{"compound": "rhombohedral ordered Sn₀.₃Ge₀.₁Si₀.₆", "space_group": "R3m, #160", "system": "Bi-for-Sn substitution (site 2 of 3), 1 in 12", "method": "DFT-LDA", "remark": "doubtful: it includes the strain energy of another functional's geometry", "ΔE_sub [eV]": 0.96}
{"compound": "orthorhombic In₃Ag₁₃", "space_group": "Amm2, #38", "method": "OFR2", "remark": "doubtful", "density of states within about 0.4 eV of the Fermi energy [states/eV per atom]": 0.265}
{"compound": "rhombohedral NiInO₃(112̄0)", "space_group": "R3c, #161", "system": "7.8 Å film", "method": "r2SCAN+rVV10", "remark": "doubtful: it includes the strain energy of another functional's geometry", "surface formation energy [J/m²]": 1.53}
{"compound": "triclinic AlMnY₃PS₆", "space_group": "P1, #1", "system": "close pair", "method": "evGW0@r2SCAN", "remark": "not the ground state", "calculated largest E_g near the Fermi energy [eV]": 0.891, "calculated E_LUMO − E_HOMO [eV]": 0.891}
{"compound": "tetragonal ordered Hf₀.₅Zr₀.₅Ir₃", "space_group": "P4/mmm, #123", "system": "Ti-for-Zr substitution, 1 in 4", "method": "HSE", "density of states within about 0.4 eV of the Fermi energy [states/eV per atom]": 0.514}
{"compound": "monoclinic Zn₂IrMg₂(1 1 0)", "space_group": "C2/c, #15", "system": "8.5 Å film", "method": "WC", "workfunction [eV]": 3.74}
{"compound": "SnGe2Si2", "space_group": "P1", "method": "r²SCAN", "E_f [eV per atom]": 0.08}
{"compound": "monoclinic In₆Pd₆Ca", "space_group": "C2/m, #12", "system": "neutral Pd vacancy (site 2 of 2), 26-atom cell, from the pure elements", "method": "SevenNet-l3i5 (machine-learned potential)", "energy of formation [eV]": 1.23}
{"compound": "trigonal TaZr₂Hf₃N₆", "space_group": "P3m1, #156", "system": "C-for-N substitution (site 5 of 6), 1 in 24", "method": "r2SCAN+rVV10", "ΔE_sub [eV]": 1.23}
{"compound": "cubic MnTa₃", "space_group": "Pm3̄n, #223", "system": "neutral Ta on the Mn site, 32-atom cell", "method": "PBEsol+DMFT", "largest screened d-shell local moment in the paramagnetic phase [μ_B]": 0.880, "max. d-shell μ_inst [μ_B]": 2.249}
{"compound": "rhombohedral Sc₂NO", "space_group": "R3̄m, #166", "method": "GGA-PBEsol", "density of states within about 0.4 eV of the Fermi energy [states/eV per atom]": 0.254}
{"compound": "Hf4C2SbTe", "space_group": "P-6m2", "system": "N substituting for C, 1 in 8", "method": "PET-MAD-S 1.6 (machine-learned potential)", "ΔE_sub [eV]": -0.98}